Computed values

MgCd2SSe2 (Imm2, orthorhombic) by vdW-DF2 => elastic Debye temperature 203.5 K